Within r2SCAN, AlN (aluminum nitride) (space group P63mc) (hexagonal wurtzite, shear plane (0001), shear direction [2-1-10], cell otherwise free to deform) is found to have a d(Al–N) of the most stretched bond at shear strain γ = 17.5% of 1.931 Å, a d(Al–N) of the most stretched bond at shear strain γ = 21% of 1.941 Å, a d(Al–N) of the most stretched bond at shear strain γ = 24.5% of 1.950 Å, a d(Al–N) of the most stretched bond at shear strain γ = 26.1% of 1.953 Å, a d(Al–N) of the most stretched bond at shear strain γ = 28% of 1.957 Å and a d(Al–N) of the most stretched bond at shear strain γ = 31.5% of 1.961 Å.